Simulation summary

With r2SCAN with half a core hole, we obtain for the O atom (of those within 4 Å) whose 1s level changes most at an O vacancy (charge +2) in a-GaZnO (Ga:Zn = 1:2) (remark: such values missed their lab check; a learned potential made the glass; most sites include a lasting rearrangement of the glass) a shift in the centre of gravity of the O K-edge absorption with respect to the same atom in the absence of the defect, mean across 31 sites of -0.09 eV, an O K-edge absorption centroid shift relative to the same atom without the defect, minimum over 31 sites of -0.73 eV, a ΔE_centroid (O K-edge XAS, same atom with defect minus without, max over 31 sites) of 0.51 eV, a 1σ width of the distribution of O K-edge absorption centroid shifts over 31 sites of 0.26 eV, an average shift in the center of gravity of the O K-edge absorption relative to the same atom without the defect (5 sites with 2 Ga and 1 Zn nearest neighbors) of -0.07 eV and an average shift in the center of gravity of the O K-edge absorption relative to the same atom without the defect (4 sites with 2 Ga and 2 Zn nearest neighbors) of -0.14 eV.
With r2SCAN with a full core hole, we obtain for a hydroxyl's O at interstitial H (charge +1) in amorphous 2:3:1 indium-gallium-zinc oxide (remark: such values missed their lab check; a learned potential made the glass; some sites aren't minima in HSE06; some sites include a lasting rearrangement of the glass) a shift in the centre of gravity of the O K-edge absorption with respect to the same atom in the absence of the defect, mean across 34 sites of 0.93 eV, an O K-edge absorption centroid shift relative to the same atom without the defect, minimum over 34 sites of 0.42 eV, a ΔE_centroid (O K-edge XAS, same atom with defect minus without, max over 34 sites) of 1.58 eV, a 1σ width of the distribution of O K-edge absorption centroid shifts over 34 sites of 0.28 eV, a shift of the O K-edge absorption centroid relative to the same atom without the defect, mean over the 4 sites bonded to 2 Ga of 0.92 eV and an average shift in the center of gravity of the O K-edge absorption relative to the same atom without the defect (3 sites with 2 In and 1 Zn nearest neighbors) of 1.11 eV.
Calculations on the O atom (of those within 4 Å) whose 1s level changes most at an O vacancy (charge 0) in amorphous In-Ga-Zn oxide (In:Ga:Zn = 2:1:2) with r2SCAN with a full core hole (remark: such values missed their lab check; a learned potential made the glass; some sites may ionize in a larger cell; some sites include a lasting rearrangement of the glass) yield a shift in the centre of gravity of the O K-edge absorption with respect to the same atom in the absence of the defect, mean across 27 sites of -0.01 eV, an O K-edge absorption centroid shift relative to the same atom without the defect, minimum over 27 sites of -0.40 eV, a ΔE_centroid (O K-edge XAS, same atom with defect minus without, max over 27 sites) of 0.42 eV, a 1σ width of the distribution of O K-edge absorption centroid shifts over 27 sites of 0.18 eV and an O K-edge XANES centre-of-gravity shift relative to the defect-free host at the same atom, averaged over the 5 sites coordinated by 2 In, 1 Ga and 1 Zn of -0.13 eV.
Calculations on the O atom (of those within 4 Å) whose 1s level changes most at an O vacancy (charge +2) in amorphous 1:3:2 indium-gallium-zinc oxide with r2SCAN with half a core hole (remark: such values missed their lab check; a learned potential made the glass; some sites include a lasting rearrangement of the glass) yield an average shift in the center of gravity of the O K-edge absorption relative to the same atom without the defect (5 sites with 1 In and 2 Ga nearest neighbors) of -0.08 eV, an O K-edge XANES centre-of-gravity shift relative to the defect-free host at the same atom, averaged over the 6 sites coordinated by 1 In, 2 Ga and 1 Zn of -0.24 eV, an O K-edge XANES centre-of-gravity shift relative to the defect-free host at the same atom, averaged over the 3 sites coordinated by 1 In, 1 Ga and 1 Zn of -0.14 eV and an O K-edge XANES centre-of-gravity shift relative to the defect-free host at the same atom, averaged over the 3 sites coordinated by 1 In, 1 Ga and 2 Zn of -0.10 eV.
With r2SCAN with half a core hole, we obtain for the O atom (of those within 4 Å) whose 1s level changes most at an O vacancy (charge +2) in amorphous InGaZnO₄ (remark: such values missed their lab check; a learned potential made the glass; some sites include a lasting rearrangement of the glass) a shift in the centre of gravity of the O K-edge absorption with respect to the same atom in the absence of the defect, mean across 71 sites of -0.16 eV, an O K-edge absorption centroid shift relative to the same atom without the defect, minimum over 71 sites of -0.80 eV, a ΔE_centroid (O K-edge XAS, same atom with defect minus without, max over 71 sites) of 0.54 eV, a 1σ width of the distribution of O K-edge absorption centroid shifts over 71 sites of 0.31 eV and an average shift in the center of gravity of the O K-edge absorption relative to the same atom without the defect (5 sites with 2 In and 1 Ga nearest neighbors) of -0.28 eV.